DFT results

We ran DFT-PBEsol on monoclinic GaScO3 (C2/m) and found that its mean distance from Ga to its 4 nearest neighbours is 1.858 Å.
When orthorhombic Al3N2P(100) (Imm2) (8.4 Å thick film) is calculated with DFT-PBE, the electron affinity is 3.71 eV.
When tetragonal InCr2(110) (I4/mmm) (8.5 Å thick film) is calculated with r2SCAN+rVV10, the density of states within about 0.2 eV of the Fermi level is 0.602 states/eV per atom.
We ran PET-OMat-S (machine-learned potential) on orthorhombic Ir2TiWO8 (Immm) and found that its lowest optical phonon at the zone centre (negative if imaginary) is 95.56 cm⁻¹.
When InAlSb2 (I-42d) is calculated with PET-OMAD-S (machine-learned potential), the elastic constant C44 is 30.88 GPa, the Poisson's ratio (Hill average) is 0.286, the Vickers hardness (empirical estimate) is 3.531 GPa, the longitudinal speed of sound in a polycrystal is 3.928 km/s, the transverse speed of sound in a polycrystal is 2.151 km/s and the elastic Debye temperature is 225.7 K.
When monoclinic ordered AgBr0.5I0.5(100) (C2/m) (19.2 Å thick film) is calculated with DFT-PBE (remark: doubtful: the cells may differ in a second way, such as a distortion that only some of them made, so their differences needn't come from the stated change), the mean distance to the nearest neighbour is 2.776 Å, the distance between the film's outermost nuclei is 18.36 Å and the shortest distance between two atoms is 2.633 Å.
We ran MACE-MPA-0+D3(BJ) (machine-learned potential) on Sn substituting for In in zinc-blende InP (F-43m) (1 in 16) and found that its substitution energy is 0.62 eV.
We ran DFT-PBEsol on InGaAl2O6 (P-3m1) and found that its volume is 10.2 Å³/atom.